When Cd_Ag in AgBaAs [P63/mmc, #194] (1 in 8) is calculated with DFT (PBE), the lattice constant a is 4.663 Å, the lattice constant c is 9.171 Å, the mean distance from the doped site to its 3 nearest neighbours is 2.721 Å and the change in volume per atom is 0.992 %.
We ran DFT (PBE) on neutral Al_Ga in ordered Ga0.5Al0.5Sb [R3m, #160] (28-atom cell, from the pure elements) (remark: doubtful) and found that its defect formation energy is -0.02 eV.
We ran DFT-LDA on the (100) surface of Lu2Pd2Pb [P4/mbm] (11.5 Å film) (remark: doubtful: it includes the strain energy of another functional's geometry) and found that its surface energy is 1.40 J/m2.
We ran DFT (PBEsol) on a neutral Al-on-Ga antisite (site 1 of 2) in InGa2AlO6 [R3] (40-atom cell) and found that its mean outward shift of the defect site's first shell of neighbours is -0.052 Å and its largest shift of a host atom is 0.063 Å.
We ran RPBE on an isolated sheet of ordered Sn0.5Ge0.5Se0.5Te0.5 [Pm, #6] (1 layer) (remark: doubtful) and found that its ionization energy is 3.83 eV.
We ran DFT (PBEsol) on a TiGeSb(100) slab [P4/nmm, #129] (7.4 Å film) and found that its work function is 4.27 eV.
We ran SevenNet-0 (machine-learned potential) on Pd4NiCo3 [R-3m, #166] and found that its bulk modulus is 165 GPa.
We ran rSCAN on a sheet of GeBiSbSe4 [R3m] (1 layer) and found that its calculated smallest direct gap is 0.508 eV.
We ran DFT (PBE) on neutral Vac_Co in NiCoV2Si2 [P-4m2, #115] (24-atom cell) (remark: doubtful) and found that its density of states within about 0.4 eV of the Fermi level is 0.667 states/eV per atom.
We ran rev-vdW-DF2 on AlTlBr4 [P-1, #2] and found that its lattice constant a is 3.805 Å, its lattice constant b is 6.412 Å, its lattice constant c is 8.222 Å, its density is 5.128 g/cm³, its mean distance to the nearest neighbour is 2.638 Å and its mean distance from Tl to its 6 nearest neighbours is 3.334 Å.
When a neutral Al interstitial in NbAl12 [Im-3] (26-atom cell) is calculated with DFT (PBE), the density of states within about 0.4 eV of the Fermi level is 0.380 states/eV per atom.
We ran DFT (PBE) on ordered YSc0.5Al1.5N3 [Pmmm, #47] and found that its mean distance from Al to its 6 nearest neighbours is 2.261 Å.
When RuTiO4 [Cmmm, #65] is calculated with DFT (PBE), the density of states within about 0.2 eV of the Fermi level is 0.554 states/eV per atom, the spin polarisation near the Fermi level is -37.90 % and the largest spin moment on one atom is 0.752 μB.
When a sheet of WSSe is calculated with HSEsol (remark: doubtful), the electron affinity is 3.81 eV.
When AlSi2TaO8 [I-4m2] is calculated with DFT-LDA, the static permittivity is 55.3.
We ran DFT (PBE) on neutral Li_In in beta-NaFeO2-type lithium selenoindate (32-atom cell, from the pure elements) and found that its defect formation energy is 1.93 eV.